According to r²SCAN+rVV10, pentakis(dimethylamido)tantalum adsorbed on a full inhibitor layer of acetic acid (bound by AcOH → C2H3O2* + ½ H2; 7.4 per nm²) on bare (110) face of tungsten (1.48 nm² of surface per supercell) has a d_min(H_molecule–H_inhibitor) of 2.14 angstrom, a h(Ta) of the precursor above the uppermost heavy atom of the unperturbed layer of 4.7 angstrom and a net molecular charge in the adsorbed state (Bader partitioning) of 0.01 e.
At the optB88-vdW//rev-vdW-DF2 level, SiF2I(ads) → SiF2(ads) + I(ads) on C54-TiSi2(131) (Si/Ti termination, a < b < c) (remark: the same calculation in rev-vdW-DF2 missed its lab check) shows an activation barrier relative to the adsorbed reactant of 0.02 eV.
At the r²SCAN on r²SCAN+rVV10 geometries level, an O atom (in C2H3O2; bonded to C, and to 2 Hf of the surface) of reacted acetic acid (split into C2H3O2 (on Hf) and H (on N)) on aminated monoclinic HfO2(001) slab with 3.8 NH2 and 3.8 OH per nm², both in bridge sites (adsorption density 0.95 nm⁻²) (remark: the surface is metastable, as it has a lower form; other products may be lower) shows an initial-state Bader charge of O (no core hole) of -1.29 e, a final-state Bader charge of O, including the core-hole charge of -0.76 e and a ΔN_Bader of the adsorbate (core-hole state minus ground state, overestimates charge transfer) of 0.23.
According to CCSD(T)//ωB97X-D3(BJ), the gas-phase dissociative electron attachment e⁻ + TaCl(OEt) → TaCl⁻ + OEt (remark: not checked against measurements; a ground state's spin is unsure; a structure keeps a stray imaginary mode) has a 0 K thermochemical threshold energy of 4.33 eV.
At the DLPNO-CCSD(T)/CBS//B3LYP-D4 plus ωB97M-V/SMD solvation with no outer waters and a literature proton hydration energy level, the formation of [SnCl(OH)3(H2O)2] and H2O from [Sn(OH)4(H2O)2], Cl⁻ and H⁺ in aqueous solution (remark: not checked against measurements, and ωB97M-V/SMD's mean absolute error on binding constants is 8.1 log units) shows a log K value for the reaction at 25 °C of 12.5.
At the ωB97M-V//PBE0-D3(BJ) level, the gas-phase reaction GaMe2(SiMe3) → GaMe2 + SiMe3 (remark: not checked against measurements) shows a reaction enthalpy for bond cleavage at 298 K of 287.1 kJ mol⁻¹, a Gibbs free energy of reaction at 298 K and 1 bar of 242 kJ mol⁻¹, a Gibbs free energy of reaction at 500 K and 1 bar of 210 kJ mol⁻¹ and a Gibbs free energy of reaction at 700 K and 1 bar of 178 kJ mol⁻¹.
At the r²SCAN level, an O atom (bonded to 5 Zn; 3.81 Å from the defect) at an O vacancy (charge +2; the missing O was bonded to 1 Ga and 2 Zn; nearest metals Zn at 2.0 Å, Ga at 2.0 Å, Zn at 2.5 Å, Zn at 3.2 Å and Ga at 3.2 Å) in amorphous ternary oxide containing gallium and zinc in a mole ratio of 1 to 5 (remark: not checked against measurements; a learned potential made the glass; without the cell's charged background, about 0.2 eV higher per unit of positive charge; with the core hole its sign may differ) shows an initial-state oxygen 1s core-electron binding energy minus its mean value in the film without defects of -0.43 eV and an initial-state O 1s core-level binding energy shift relative to the same atom in the defect-free structure of -0.07 eV.
At the ωB97M-V//ωB97X-D3(BJ) level, C2F3⁻(g) → C2F2(g) + F⁻(g) (parent molecule: trifluorovinyl radical) (remark: not checked against measurements) shows a 0 K dissociation energy of 2.26 eV.
According to TASK on r²SCAN geometries, SiGe (F-43m) with P on 3.7% of the Ge sites (8.7×10²⁰ cm⁻³) (ordered alloy, periodic array of neutral dopants, at the undoped r2SCAN lattice, no spin-orbit coupling) (remark: not checked against measurements) has a zone-folding-corrected Fermi velocity ratio vF(doped)/vF(undoped band) of 0.97, a band-unfolding weight on the Fermi surface of 93 %, a phosphorus admixture in the band at the Fermi energy of 6.1 % and a host band weight on the substitution site before doping (at the Fermi surface) of 2.0 %.
According to r²SCAN+rVV10, Hf(MeCp)2Me(OMe) adsorbed on bare Cu(111) (associative (non-dissociative) adsorption at 0.67 nm⁻²) has a sum of the net atomic Bader charges over the adsorbate of 0.04 e and a work function change upon adsorption of -1.02 eV.
At the r²SCAN ΔSCF on r²SCAN+rVV10 geometries level, an F atom (bonded to Cl; accepting an H bond from N; one of 3 alike) of intact adsorbed ClF3 on β-Si3N4(0001) termination carrying 6.0 NH2 + 6.0 NH per nm² (adsorption density 0.67 nm⁻²) (remark: not checked against measurements; at best metastable, as a reacted form is lower) shows an initial-state part of the F 1s shift (relative to F bonded to Cl in gaseous ClF3, 1.61 Å from its heavy neighbour) of -4.62 eV.
At the r²SCAN level, LaPd2In (P63/mmc) (r2SCAN structure) shows a G/A (ballistic) across (0001) of 0.369 ×10¹⁵ S/m², a G/A (ballistic) across (10-10) of 0.593 ×10¹⁵ S/m², a G/A (ballistic) across (11-20) of 0.583 ×10¹⁵ S/m² and a G/A (ballistic) across (10-11) of 0.569 ×10¹⁵ S/m².
According to HSE06 ΔSCF on r²SCAN geometries, an O atom (neighbours Ga at 1.87 Å (which has 5 O), Zn at 1.95 Å (4 O), In at 2.18 Å (6 O); 3.51 Å from the defect) at an O vacancy holding one H (charge -1; as H on metal; the missing O was bonded to 1 In, 1 Ga and 1 Zn; nearest metals In at 1.7 Å, Ga at 1.8 Å, Zn at 2.1 Å, Zn at 2.8 Å and Ga at 3.1 Å) in a-InGaZnO4 (cooling rate 3 K/ps) (remark: not checked against measurements; a learned potential made the glass; metals trap two of the electrons, and in HSE06 such forms are almost never as stable as charge +1; without the cell's charged background, about 0.2 eV higher per unit of positive charge) has an O 1s core-level shift (CLS) from the mean O binding energy in the pristine film of -0.39 eV.
According to ωB97M-V//PBE0-D3(BJ), the gas-phase reaction POCl3 + NH3 → POCl2(NH2) + HCl (remark: not checked against measurements; the barrier from the reactants' complex may be much higher) has an enthalpy of activation at 298 K (one step, relative to separated reactants) of 100.4 kJ mol⁻¹, an apparent Gibbs free energy barrier of the single step at 298 K and 1 bar, relative to infinitely separated reactants of 143 kJ mol⁻¹, an apparent Gibbs free energy barrier of the single step at 500 K and 1 bar, relative to infinitely separated reactants of 172 kJ mol⁻¹ and an apparent Gibbs free energy barrier of the single step at 700 K and 1 bar, relative to infinitely separated reactants of 202 kJ mol⁻¹.
According to r²SCAN with HSE06 band edges, Mo on Ge's site in rutile GeO2 (P42/mnm) (in the growth that favours it most, with chemical potentials relative to the elements of -0.89 eV for Mo and 0 eV for Ge) (remark: not checked against measurements) has an energy of formation for net charge +2 with the electron chemical potential at the VBM of -2.74 eV, an energy of formation for net charge +1 with the electron chemical potential at the VBM of -1.72 eV, an energy of formation for net charge 0 with the electron chemical potential at the VBM of 1.04 eV, an energy of formation for net charge -1 with the electron chemical potential at the VBM of 5.07 eV and a midgap formation energy of 0.16 eV.
At the r²SCAN level, As12LaOs4 (Im-3) (r2SCAN-optimized geometry) shows an average Fermi velocity of 2.76 ×10⁵ m/s.